| crystal | case | functional | remark | result |
|---|---|---|---|---|
| near-interface trivalent silicon (two Si back bonds, one O back bond), SiO₂ on Si(001) | 1.2 Å into the Si from interface 1, total charge 0, reaction: Si-H + HF → Si-F + H2 | r2SCAN meta-GGA | one path at one site in one model; the reactants have a lower arrangement; only H's modes are counted; not checked against measurements | ZPE correction to the forward barrier (H) -0.126 eV; ΔZPE of the forward barrier for D -0.089 eV; change in reverse barrier height due to zero-point energy, H case 0.078 eV; ΔE_ZPE,rev (D) 0.055 eV; zero-point energy of the products minus that of the reactants, with hydrogen -0.204 eV; ZPE correction to the reaction energy (D) -0.145 eV |
| amorphous InGaZnO4 of low density (5.24 g/cm³) | O atom (bonded to 3 In and 1 Zn at 2.04 to 2.24 Å), defect-free, quenched sample 6 | HSE06 on r²SCAN geometries | such values missed their lab check; a learned potential made the glass | ¹⁷O quadrupolar coupling constant C_Q 2.08 MHz |
| SiH₂ adsorbed on hydroxylated α-cristobalite SiO₂(101) with 4.9 single Si–OH groups per nm² | coverage 0.61 per nm², intact | r²SCAN+rVV10 | at best metastable, as a reacted form is lower in r2SCAN+rVV10 | length of the shortest adsorbate-to-surface Si-O bond 1.97 angstrom; largest change in d(Si–H) from the free to the adsorbed molecule -0.018 angstrom |
| 5-layer stack of BN in Ab Bc Ca Ab Bc stacking | sites lettered from the bottom, anions in capitals | DFT-LDA | not checked against measurements | difference in mean electrostatic potential at the atomic sites (layer 2 minus layer 1, counted from the bottom) 163.4 mV; difference in mean electrostatic potential at the atomic sites (layer 3 minus layer 2, counted from the bottom) 147.8 mV; difference in mean electrostatic potential at the atomic sites (layer 4 minus layer 3, counted from the bottom) 147.8 mV; difference in mean electrostatic potential at the atomic sites (layer 5 minus layer 4, counted from the bottom) 131.3 mV |